Q: What does ωB97M-V//ωB97X-D3(BJ) give for the gas-phase dissociation F3NO⁺ (in loosely held pieces) → NF3 + O⁺ (remark: not checked against measurements; unsure, as CCSD(T) disagrees)?
A: The E<sub>diss</sub> at 0 K is 4.20 eV.